Computed values

At the r2SCAN+U level, monoclinic W(PO4)F in C2/c shows a distance between the nearest phosphorus and oxygen atoms of 1.53 Å, a distance between the nearest tungsten and oxygen atoms of 1.99 Å and a distance between the nearest tungsten and fluorine atoms of 2.06 Å.

At the r2SCAN+rVV10 level, Bi4SeS2 in R-3m shows a distance between the nearest bismuth and sulfur atoms of 2.78 Å, a Bi–Bi nearest-neighbor distance of 3.00 Å and a distance between the nearest bismuth and selenium atoms of 3.07 Å.

According to r2SCAN+rVV10, Ag2Ga2TeSe3 in C2 has a distance between the nearest gallium and selenium atoms of 2.42 Å, a distance between the nearest gallium and tellurium atoms of 2.60 Å and a distance between the nearest silver and selenium atoms of 2.63 Å.

According to r2SCAN+rVV10, Ca3P2 in C2/m has a distance between the nearest calcium and phosphorus atoms of 2.72 Å.